Computed values

At the r2SCAN+D4 level, S3O4Br6 (space group C2, monoclinic) shows a magnetic moment of 0.00 μB/atom.

According to r2SCAN+rVV10, SmMgN2S (space group P4/nmm, tetragonal) (remark: 4f moments left out) has a magnetic moment of 0.00 μB/atom.

According to r2SCAN+rVV10, LaScOSe2 (space group Pnma, orthorhombic) has a magnetic moment of 0.00 μB/atom.

At the DFT (r2SCAN) level, the strontium cadmium titanium nitride Sr3CdTiN4 (space group P4/nmm, tetragonal) shows a magnetic moment of 0.00 μB/atom.

According to DFT (PBE), the yttrium bismuth bromide YBiBr6 (space group R3, rhombohedral) has a magnetic moment of 0.00 μB/atom.

According to r2SCAN+U, CuMn2F6 (space group Pca21) has a magnetic moment of 1.00 μB/atom.

According to DFT (PBE), Ir3Ge4Si3 (space group Im-3m, cubic) has a magnetic moment of 0.00 μB/atom.

At the DFT (PBE) level, ScZrPt (space group Fddd) shows a magnetic moment of 0.00 μB/atom.

According to r2SCAN+U, the strontium chromium oxide SrCr2O4 (space group P2/c, monoclinic) has a magnetic moment of 0.00 μB/atom.

According to DFT (r2SCAN), Li2AlO2F (space group P-3m1, trigonal) has a magnetic moment of 0.00 μB/atom.

At the DFT (PBE) level, ErTi3Bi4 intermetallic (space group Fmmm, orthorhombic) (remark: 4f moments left out) shows a magnetic moment of 0.00 μB/atom.

At the r2SCAN+U level, LaCrSbO6 (space group C2, monoclinic) shows a magnetic moment of 0.00 μB/atom.

At the r2SCAN+U+rVV10 level, Ca2MoCl6 (space group Pmma) shows a magnetic moment of 0.00 μB/atom.

According to DFT (r2SCAN), U2ReOs2 intermetallic (space group Cmcm, orthorhombic) has a magnetic moment of 0.00 μB/atom.

At the HSEsol level, the potassium lead chloride K2PbCl6 (space group P21/c, monoclinic) shows a magnetic moment of 0.00 μB/atom.

According to r2SCAN+U, Ni2Mo3O8 (space group P63mc) has a magnetic moment of 0.00 μB/atom.